{"compound": "Ti3Pd5", "space_group": "Ibam", "method": "DFT-r2SCAN", "CIELAB lightness L*": 77, "colour parameter a*": -1, "CIE 1976 b* coordinate": 1, "chroma C*": 1}
{"compound": "MnInMoF6", "space_group": "P-31c", "method": "r2SCAN+U", "In quadrupolar coupling magnitude [MHz]": 33.5, "highest zero-field quadrupole resonance frequency of the In nuclei [MHz]": 5.58, "principal EFG component Vzz at the Mo site [×10²¹ V/m²]": 2.39, "Mo quadrupolar asymmetry parameter ηQ": 0.00, "Mo quadrupolar coupling magnitude [MHz]": 1.27, "highest zero-field quadrupole resonance frequency of the Mo nuclei [MHz]": 0.382}
{"compound": "Bi2La4AsSe", "space_group": "P2/m", "method": "r2SCAN+rVV10", "calculated band gap with SOC [eV]": 0.00}
{"compound": "Zn2Mg4La", "space_group": "P42/mnm", "method": "DFT-r2SCAN", "distance between the nearest magnesium and zinc atoms [Å]": 2.74, "distance between the nearest lanthanum and zinc atoms [Å]": 3.38}
{"compound": "Ga2Pd8Te", "space_group": "Immm", "method": "DFT-r2SCAN", "ε″ (interband, 3 eV)": 9.4, "ε″ (interband, 5 eV)": 6.2}
{"compound": "VSrLi2Cl6", "space_group": "R3", "method": "r2SCAN+U", "formation energy from the elements [eV/atom]": -2.11}
{"compound": "BaNiIO6", "space_group": "P312", "method": "DFT-r2SCAN", "μ0M [T]": 0.089}
{"compound": "Ti4Mo2C3Sb3", "space_group": "C2/c", "method": "DFT-r2SCAN", "5s orbital population per Sb atom (occupied states)": 1.6, "occupied Sb 5s band centre relative to EF [eV]": -10.14, "5p orbital population per Sb atom (occupied states)": 3.5, "occupied Sb 5p band centre relative to EF [eV]": -3.88}
{"compound": "CaMg(TeO3)2", "space_group": "C2/c", "method": "DFT-r2SCAN", "VB1–VB2 splitting [eV]": 0.13}
{"compound": "Hf2PaLi3Se6", "space_group": "C2/m", "method": "DFT-r2SCAN", "principal EFG component Vzz at the Hf site [×10²¹ V/m²]": -4.33, "Hf quadrupolar asymmetry parameter ηQ": 0.25, "Hf quadrupolar coupling magnitude [MHz]": 353, "highest zero-field quadrupole resonance frequency of the Hf nuclei [MHz]": 75.2}
{"compound": "Au3Ag7Sb", "space_group": "P3m1", "method": "DFT-r2SCAN", "average Bader charge of Ag [e]": 0.06, "average Bader charge of Au [e]": -0.23, "average Bader charge of Sb [e]": 0.26}
{"compound": "Zr2NH2", "space_group": "P-3m1", "method": "DFT-r2SCAN", "ε″ (interband, 3 eV)": 8.5, "ε″ (interband, 5 eV)": 3.0}
{"compound": "SnRh2Sr2", "space_group": "C2/c", "method": "DFT-r2SCAN", "smallest rhodium–rhodium separation d_min [Å]": 2.62, "distance between the nearest rhodium and tin atoms [Å]": 2.70, "distance between the nearest strontium and rhodium atoms [Å]": 3.16}
{"compound": "hydrazine borane (BN2H7)", "method": "r2SCAN+rVV10", "VB1–VB2 splitting [eV]": 0.00}
{"compound": "PdNb2Se2S4", "space_group": "C2/m", "method": "DFT-HSE06", "calculated smallest direct gap [eV]": 0.41, "calculated band gap with SOC [eV]": 0.11, "calculated min. direct gap (incl. SOC) [eV]": 0.41}
{"compound": "Fe2Cr2TiZr", "space_group": "Cm", "method": "DFT-r2SCAN", "density of states at the Fermi level [per eV per atom]": 0.59}
{"compound": "CdPd2Pr2", "space_group": "P4/mbm", "method": "DFT-r2SCAN", "Re εr at 633 nm wavelength": -2.5, "optical dielectric constant (imaginary part, 633 nm)": 13}
{"compound": "Ga3PuB4O12", "space_group": "C2", "method": "r2SCAN+U", "Pu local moment [μB]": 4.45}
{"compound": "V2NaO4", "space_group": "Pmmn", "method": "r2SCAN+U shifted to the HSE06 gap", "real part of the refractive index for E ∥ a at 589 nm": 1.84, "n (E ∥ b, λ = 589 nm)": 1.93, "refractive index nc at 589 nm": 2.54}
{"compound": "MnVP2O8", "space_group": "P21/m", "method": "DFT-HSE06", "maximum absolute local magnetic moment on Mn (atomic-sphere integration) [μB]": 4.13, "maximum absolute local magnetic moment on V (atomic-sphere integration) [μB]": 0.83}
{"compound": "Cr4CdMgSe8", "space_group": "F-43m", "method": "DFT-r2SCAN", "Cr local moment [μB]": 2.95}
{"compound": "Fe4SrBaO8", "space_group": "Cmc21", "method": "r2SCAN+U", "bulk modulus K [GPa]": 75}
{"compound": "RuLaB4", "space_group": "Pbam", "method": "DFT-r2SCAN", "mean imaginary dielectric constant ε₂ due to interband transitions at wavelengths of 800 to 2500 nm": 16}
{"compound": "Ag3F5", "space_group": "C2/m", "method": "DFT-r2SCAN", "bulk modulus K [GPa]": 65}
{"compound": "Rb3SmB2O6", "space_group": "P-3m1", "method": "DFT-r2SCAN", "formation energy from the elements [eV/atom]": -2.63}
{"compound": "NiFe2Y", "space_group": "R-3m", "method": "DFT-r2SCAN", "magnetic moment per atom [μB per atom]": 1.27}
{"compound": "Zn2Pt2CaBa", "space_group": "P-3m1", "method": "DFT-r2SCAN", "formation energy from the elements [eV/atom]": -0.78}
{"compound": "MnBaP2Se8", "space_group": "P-3", "method": "r2SCAN+rVV10", "distance between the nearest phosphorus and selenium atoms [Å]": 2.16, "distance between the nearest manganese and selenium atoms [Å]": 2.49, "distance between the nearest barium and selenium atoms [Å]": 3.55}
{"compound": "Cu3Pt4Mg", "space_group": "Pmma", "method": "DFT-r2SCAN", "CIELAB lightness L*": 82, "colour parameter a*": 1, "CIE 1976 b* coordinate": 2, "chroma C*": 3}
{"compound": "Ca2Sr7Ba3", "space_group": "Cmmm", "method": "DFT-r2SCAN", "distance between the nearest strontium and calcium atoms [Å]": 3.83, "smallest strontium–strontium separation d_min [Å]": 3.95, "distance between the nearest barium and strontium atoms [Å]": 4.12, "smallest barium–barium separation d_min [Å]": 4.34}
{"compound": "BaH4P2O8", "space_group": "Pccn", "method": "DFT-r2SCAN", "C44 [GPa]": 11.7, "C55 [GPa]": 21.6, "C66 [GPa]": 21.0}
{"compound": "MnLiO4", "space_group": "Cmcm", "method": "DFT-r2SCAN", "average Bader charge of Li [e]": 0.92, "average Bader charge of Mn [e]": 2.10, "average Bader charge of O [e]": -0.75}